DFT results

Sc2H2IBr3 (space group P3m1)
functional: r2SCAN+D3(BJ)
remark: doubtful: two programs disagree under rev-vdW-DF2
hole mass (harmonic mean over directions): 1.238 m_e

InAl3O6 (space group C2/m)
functional: r²SCAN
remark: doubtful
hole mass (harmonic mean over directions): 1.405 m_e

Zn2P2O7 (space group P21/c)
functional: r2SCAN+D3(BJ)-ATM
hole mass (harmonic mean over directions): 1.875 m_e

Pb2TiO4 (space group I4/mmm)
functional: GLLB-SC
hole mass (harmonic mean over directions): 0.518 m_e

KInMo2O8 (space group P-3m1)
functional: DFT-LDA
remark: doubtful
hole mass (harmonic mean over directions): 2.916 m_e

Ti2GeSiO8 (space group I-4)
functional: MS2
remark: doubtful
hole mass (harmonic mean over directions): 1.640 m_e

CaZn2O3 (space group Immm)
functional: DFT-LDA
hole mass (harmonic mean over directions): 1.091 m_e
shear modulus (Hill average): 65.31 GPa
Young's modulus (Hill average): 172.0 GPa
Poisson's ratio (Hill average): 0.316
longitudinal speed of sound in a polycrystal: 6.641 km/s

C8H6O4S2W (space group P-1), at 3 GPa
functional: r2SCAN+rVV10
hole mass (harmonic mean over directions): 3.325 m_e

Ag2Sc2Te3Se (space group Pc)
functional: r²SCAN
remark: doubtful: two programs disagree under PBEsol
hole mass (harmonic mean over directions): 1.234 m_e

KNiO6I (space group P312), +2.4% uniaxial strain along [0001]
functional: vdW-DF-C09
remark: doubtful
hole mass (harmonic mean over directions): 4.211 m_e

SrO2 (space group I4/mmm), at 9 GPa
functional: MVS
hole mass (harmonic mean over directions): 2.234 m_e

BeGa2Te4 (space group I-4)
functional: HLE17
hole mass (harmonic mean over directions): 0.328 m_e

MgGa2O4 (space group Cmce)
functional: GGA-PBEsol
remark: doubtful
hole mass (harmonic mean over directions): 1.849 m_e

α-N (space group Pa-3), -3.6% uniaxial strain along [110], other dimensions held
functional: HSE06+D3(BJ)
remark: doubtful
hole mass (harmonic mean over directions): 7.895 m_e

Tl4CdHgSi2Se8 (space group P-42m)
functional: GGA-PBEsol
hole mass (harmonic mean over directions): 0.588 m_e
shear modulus (Hill average): 11.68 GPa
Young's modulus (Hill average): 31.11 GPa
elastic constant C11: 44.76 GPa
elastic constant C12: 21.69 GPa

V2Se3SH2 (space group Cm)
functional: rev-vdW-DF2
hole mass (harmonic mean over directions): 2.200 m_e
energy relative to the Pm order: -0.714 meV/atom

Mg2ZnSnO4 (space group C2/m)
functional: WC
hole mass (harmonic mean over directions): 1.222 m_e

Ba2Sr4N3H3 (space group C2/m), +1.5% biaxial strain in the (010) plane, other dimensions held
functional: HSE03
remark: doubtful
hole mass (harmonic mean over directions): 1.882 m_e

AgCN (space group R3m), -0.5% biaxial strain in the (11-20) plane
functional: GLLB-SC
hole mass (harmonic mean over directions): 1.807 m_e

TlNbF8 (space group Amm2)
functional: N12
remark: doubtful
hole mass (harmonic mean over directions): 1.081 m_e

Li2CoCrO4 (space group C2/m)
functional: GGA-PBEsol
hole mass (harmonic mean over directions): 2.690 m_e
largest spin moment on one atom: 2.586 μB

SnGe3Se3Te (space group Pm), -1.2% biaxial strain in the (001) plane
functional: r²SCAN
hole mass (harmonic mean over directions): 0.353 m_e

Mg3Ga2O6 (space group R3m)
functional: optPBE-vdW
hole mass (harmonic mean over directions): 2.671 m_e

BaBi2O6 (space group C2/c)
functional: N12
hole mass (harmonic mean over directions): 2.220 m_e